{"formula": "gas-phase silylation Cu(dmap)2 + Si2H6 → Cu(SiH3)(dmap) + SiH3OCH(CH2N(CH3)2)(CH3)", "case": "dmap: 1-dimethylamino-2-propoxide", "xc": "ωB97X-D3(BJ)", "length of the reacting Cu–O bond in the first reactant [Å]": 1.88, "Mayer bond order (MBO) of the reactive Cu–O bond in the first reactant": 1.17, "Hirshfeld charge q_Cu in reactant 1 [e]": 0.57, "length of the reacting Si–Si bond in the second reactant [Å]": 2.33, "Si–Si Mayer BO (reacting bond of reactant 2)": 0.95, "Hirshfeld charge of the reacting Si atom in the second reactant [e]": 0.2}